Q: What does optB88-vdW give for GeMn2 in #194 (spins antiparallel between neighbouring (11-20) planes)?
A: The calculated energy band gap is 0.00 eV.